wurtzite AlN [P63mc], C on N's site next to Hf on Al's site, in its lowest form at each charge by DD-r²SCAN (remark: not checked against measurements) → lowest principal elastic dipole moment at charge 0 (positive sign: defect expands the lattice) 9.1 eV, intermediate eigenvalue of the elastic dipole tensor in charge state 0 (positive for lattice expansion) 19.0 eV, highest principal component of the elastic dipole tensor, P_max (charge state 0, positive for expansion of the host) 19.0 eV
Si (silicon), nearest-neighbor H_{i}–Pd_{Si} pair, lowest formation energy configuration for each q by DD-r²SCAN → algebraically smallest eigenvalue of P_ij, the elastic dipole tensor, in the +1 charge state with E_F at the valence-band edge (positive if the crystal expands) -5.0 eV, elastic dipole P_mid (intermediate eigenvalue, positive for outward expansion of the crystal), charge +1, E_F = VBM -4.8 eV, highest principal component of the elastic dipole tensor, P_max (charge state +1, Fermi level at the valence band maximum, positive for expansion of the host) 11.9 eV
GaN (gallium nitride), nearest-neighbor Ge_{Ga}–F_{N} pair, lowest formation energy configuration for each q by DFT (r2SCAN) (remark: the pair may not be bound; not checked against measurements) → algebraically smallest eigenvalue of P_ij, the elastic dipole tensor, in the +3 charge state with E_F at the valence-band edge (positive if the crystal expands) 4.5 eV, elastic dipole P_mid (intermediate eigenvalue, positive for outward expansion of the crystal), charge +3, E_F = VBM 14.3 eV, highest principal component of the elastic dipole tensor, P_max (charge state +3, Fermi level at the valence band maximum, positive for expansion of the host) 14.9 eV
beta-Ga2O3 [C2/m], C on O's site next to Zn on Ga's site, in its lowest form at each charge by hybrid DFT (HSE06) (remark: the supercell may bias an open shell's anisotropy; not checked against measurements) → lowest principal elastic dipole moment at charge 0 (positive sign: defect expands the lattice) 1.5 eV, intermediate eigenvalue of the elastic dipole tensor in charge state 0 (positive for lattice expansion) 7.6 eV, highest principal component of the elastic dipole tensor, P_max (charge state 0, positive for expansion of the host) 15.1 eV